Within HSE06, FeCoAlGe (F-43m) is found to have a calculated band gap of 0.0 eV.